Calculated properties

According to RPBE ΔSCF on r2SCAN+rVV10 geometries, a surface Co atom (bonded to 9 Co, and to O and C of the adsorbate; level with the adsorbate-free surface's top heavy atom; one of 2 alike) beside reacted Mo(CO)6 (split into C5MoO5 (on Co) and CO (on Co)) on bare Co(0001) surface (coverage 1.19 per nm²) (remark: its lab check passed, but had no case like this; its calibration, in a metal, may not carry over; other products may be lower; about the mean of a spin-split line) has a Co 2p3/2 binding energy (referenced to the Fermi level, calibrated to one measured line) of 778.12 eV.